Calculated properties

At the RPBE//r²SCAN+rVV10 level, the reaction H2S(g) → S(surface) + H2(g) on S-covered Ni(111) at a coverage of 4.8 S atoms/nm², starting from the clean surface (0.62 nm² cell) (remark: r2SCAN+rVV10 missed its lab check; its electronic state is in doubt) shows a mean ΔE_rxn from zero up to this coverage of -1.44 eV.